DFT results

[LDA] YTaN2O in P4mm, No. 99 (remark: doubtful: it relaxed to a cell whose proportions differ from the given one's by over 8%; without LO-TO splitting): highest optical phonon frequency at Γ = 708 cm-1
[PBEsol] Nb3WMo4 in P4/mmm, No. 123 (remark: without LO-TO splitting): highest optical phonon frequency at Γ = 259 cm-1
[PBEsol] indium(I) bromide in Cmcm, No. 63, -4.5% biaxial strain in the (010) plane, other dimensions held (remark: without LO-TO splitting): highest optical phonon frequency at Γ = 112 cm-1
[EAM (force field)] ZrPt2Cu in I4/mmm (remark: doubtful: it relaxed to a cell whose proportions differ from the given one's by over 8%; without LO-TO splitting): highest optical phonon frequency at Γ = 224 cm-1
[SevenNet-l3i5 (machine-learned potential)] IrCuS4 in Cmmm (remark: without LO-TO splitting): highest optical phonon frequency at Γ = 471 cm-1
[rev-vdW-DF2] strontium subnitride in R-3m, No. 166, on the lattice of Ca2N (remark: without LO-TO splitting): highest optical phonon frequency at Γ = 435 cm-1
[SevenNet-0 (machine-learned potential)] Ba2Cu4Zn3Ga in P-4m2, No. 115 (remark: without LO-TO splitting): highest optical phonon frequency at Γ = 137 cm-1
[MACE-MPA-0 (machine-learned potential)] BaPbGe2O6 in Fm-3m (remark: without LO-TO splitting): highest optical phonon frequency at Γ = 624 cm-1
[PET-MAD-S 1.6 (machine-learned potential)] AuVO3 in R-3, No. 148 (remark: without LO-TO splitting): highest optical phonon frequency at Γ = 786 cm-1
[HSE06] Sc4PdAg3 in P4/mmm, No. 123 (remark: without LO-TO splitting): highest optical phonon frequency at Γ = 239 cm-1
[PET-OMat-S (machine-learned potential)] Si7Ge2Sn5 in R3m (remark: without LO-TO splitting): highest optical phonon frequency at Γ = 447 cm-1
[HSE06] HfCr3Al2C2 in P3m1, No. 156 (remark: without LO-TO splitting): highest optical phonon frequency at Γ = 704 cm-1
[PET-OMat-S (machine-learned potential)] Mo2Co3Pt2Ni in I-4m2 (remark: without LO-TO splitting): highest optical phonon frequency at Γ = 244 cm-1
[MACE-MPA-0 (machine-learned potential)] Al4NPAs2 in P-4m2 (remark: doubtful: it relaxed to a cell whose proportions differ from the given one's by over 8%; without LO-TO splitting): highest optical phonon frequency at Γ = 460 cm-1
[HSE06] Mg2TlAl2 in P2/m, No. 10 (remark: without LO-TO splitting): highest optical phonon frequency at Γ = 348 cm-1
[SevenNet-l3i5 (machine-learned potential)] Y2GaAl4Si in Amm2, No. 38 (remark: doubtful: it relaxed to a cell whose proportions differ from the given one's by over 8%; without LO-TO splitting): highest optical phonon frequency at Γ = 310 cm-1
[PBEsol] GaAl4N5 in Imm2, No. 44 (remark: without LO-TO splitting): highest optical phonon frequency at Γ = 777 cm-1
[PBEsol] NaAlSiTe4 in I-4 (remark: without LO-TO splitting): highest optical phonon frequency at Γ = 368 cm-1
[r2SCAN] CsCl-type AgSc (remark: without LO-TO splitting): highest optical phonon frequency at Γ = 165 cm-1
[r2SCAN+D3(BJ)] C17H13F3O5S in P-1, No. 2, at 0.5 GPa (remark: without LO-TO splitting): highest optical phonon frequency at Γ = 3244 cm-1
[PET-OMAD-S (machine-learned potential)] InGaNAs in Pmm2, No. 25 (remark: without LO-TO splitting): highest optical phonon frequency at Γ = 515 cm-1
[PBEsol] IrCo6Ti5 in Cmmm (remark: without LO-TO splitting): highest optical phonon frequency at Γ = 330 cm-1
[r2SCAN] La3FeIn in Pm-3m, No. 221 (remark: without LO-TO splitting): highest optical phonon frequency at Γ = 128 cm-1
[Stillinger-Weber (force field)] Hg2Zn3S2Se3 in Imm2 (remark: without LO-TO splitting): highest optical phonon frequency at Γ = 438 cm-1
[PET-MAD-S 1.6 (machine-learned potential)] MgHg4Zn3Te8 in P3m1, No. 156 (remark: without LO-TO splitting): highest optical phonon frequency at Γ = 279 cm-1
[PET-OMat-S (machine-learned potential)] Pb4HgS3Se2 in I4mm, No. 107 (remark: without LO-TO splitting): highest optical phonon frequency at Γ = 184 cm-1
[MACE-MPA-0 (machine-learned potential)] yttrium dialuminide in Fd-3m, No. 227 (remark: without LO-TO splitting): highest optical phonon frequency at Γ = 317 cm-1
[MACE-MPA-0 (machine-learned potential)] Mg2Sn2SiO8 in C2/m, No. 12 (remark: without LO-TO splitting): highest optical phonon frequency at Γ = 796 cm-1
[MACE-MPA-0+D3(BJ) (machine-learned potential)] Hf2Zr2S7Se in P3m1 (remark: without LO-TO splitting): highest optical phonon frequency at Γ = 329 cm-1
[SevenNet-l3i5 (machine-learned potential)] HfV2NiSi2 in R-3m (remark: doubtful: it relaxed to a cell whose proportions differ from the given one's by over 8%; without LO-TO splitting): highest optical phonon frequency at Γ = 417 cm-1
[PET-OMat-S (machine-learned potential)] Nb2Mn in I4/mmm, No. 139 (remark: without LO-TO splitting): highest optical phonon frequency at Γ = 241 cm-1
[MACE-MPA-0 (machine-learned potential)] LiZrPdIn in P-43m, No. 215 (remark: without LO-TO splitting): highest optical phonon frequency at Γ = 411 cm-1